Compound	System	Theory	Remark	Result
amorphous In-Ga-Zn oxide (In:Ga:Zn = 5:1:6)	O atom (neighbours Zn at 2.00 Å (which has 3 O), In at 2.09 Å (5 O), Zn at 2.17 Å (5 O), Zn at 2.19 Å (4 O); 2.9 Å from the defect) at an O vacancy (charge 0; the missing O was bonded to 2 In and 2 Zn; nearest metals In at 1.6 Å, Zn at 1.8 Å, Zn at 2.1 Å, In at 2.3 Å and Ga at 3.7 Å)	LAK on r2SCAN geometries	such values missed their lab check; a learned potential made the glass	¹⁷O C_Q 4.78 MHz; electric field gradient asymmetry parameter 0.46
amorphous InGaZnO4 (cooled at 270 K/ps)	O atom (bonded to 1 In and 3 Zn at 1.89 to 2.23 Å), defect-free, quenched sample 1	LAK on r2SCAN geometries	such values missed their lab check; a learned potential made the glass	¹⁷O C_Q 2.04 MHz
amorphous mixed oxide of indium, gallium and zinc in the atomic proportions 2:2:1	O atom (of a hydroxyl; neighbours In at 2.08 Å (which has 5 O), In at 2.13 Å (6 O); H at 0.991 Å; 0.99 Å from the defect) at interstitial H (charge -1; as a hydroxyl; nearest metals Ga at 2.4 Å, In at 2.6 Å, In at 2.6 Å, In at 2.6 Å and In at 2.9 Å)	HSE06 on r2SCAN geometries	such values missed their lab check; a learned potential made the glass; it may ionize in a larger cell; metals trap two of the electrons, and in HSE06 such forms are almost never as stable as charge +1	¹⁷O C_Q 6.04 MHz; electric field gradient asymmetry parameter 0.53
amorphous mixed oxide of indium, gallium and zinc in the atomic proportions 5:1:3	O atom (bonded to 1 In, 1 Ga and 1 Zn; 3.73 Å from the defect) at interstitial H (charge -1; as a hydroxyl; nearest metals Zn at 2.4 Å, Zn at 2.5 Å, In at 2.5 Å, In at 2.9 Å and In at 3.3 Å)	r2SCAN meta-GGA	such values missed their lab check; a learned potential made the glass; it may ionize in a larger cell; metals trap two of the electrons, and in HSE06 such forms are almost never as stable as charge +1; includes a lasting rearrangement of the glass	¹⁷O C_Q 5.19 MHz; electric field gradient asymmetry parameter 0.65
Ga-Zn-O in the amorphous phase (Ga:Zn at. ratio 1:2)	O atom (bonded to 2 Ga and 2 Zn; 3.14 Å from the defect) at an O vacancy (charge 0; the missing O was bonded to 2 Ga and 1 Zn; nearest metals Ga at 1.5 Å, Ga at 1.6 Å, Zn at 2.0 Å, Zn at 2.7 Å and Zn at 3.6 Å)	r2SCAN meta-GGA	such values missed their lab check; a learned potential made the glass; the sign means little, as η is near 1	¹⁷O C_Q -1.52 MHz; electric field gradient asymmetry parameter 0.92
Ga-Zn-O in the amorphous phase (Ga:Zn at. ratio 5:1)	O atom (bonded to 3 Ga; 2.67 Å from the defect) at an O vacancy (charge +2; the missing O was bonded to 1 Ga and 2 Zn; nearest metals Ga at 2.3 Å, Zn at 2.9 Å, Ga at 2.9 Å, Zn at 2.9 Å and Ga at 3.3 Å)	LAK on r2SCAN geometries	such values missed their lab check; a learned potential made the glass	¹⁷O C_Q 6.60 MHz
amorphous mixed oxide of indium, gallium and zinc in the atomic proportions 1:2:1	O atom (neighbours Ga at 1.83 Å (which has 4 O), Ga at 1.90 Å (4 O), Zn at 2.08 Å (4 O); 2.48 Å from the defect) at an O vacancy (charge +2; the missing O was bonded to 1 In, 2 Ga and 1 Zn; nearest metals Ga at 2.4 Å, Zn at 2.5 Å, In at 2.5 Å, Ga at 2.8 Å and Ga at 3.6 Å)	r2SCAN meta-GGA	such values missed their lab check; a learned potential made the glass	¹⁷O C_Q 5.92 MHz; electric field gradient asymmetry parameter 0.20
amorphous mixed oxide of indium, gallium and zinc in the atomic proportions 1:1:4	O atom (bonded to 2 Ga and 2 Zn; 2.52 Å from the defect) at an O vacancy holding two H (charge 0; as two H on metals; the missing O was bonded to 2 Ga and 1 Zn; nearest metals Zn at 1.9 Å, Ga at 1.9 Å, Ga at 2.1 Å, Ga at 3.0 Å and Ga at 3.1 Å)	LAK on r2SCAN geometries	such values missed their lab check; a learned potential made the glass; includes a lasting rearrangement of the glass; the sign means little, as η is near 1	¹⁷O C_Q -2.20 MHz